ThAu2 (space group P6/mmm, hexagonal), 6 GPa
functional: SevenNet-0 (machine-learned potential)
remark: without LO-TO splitting
ω_max(Γ): 131 cm⁻¹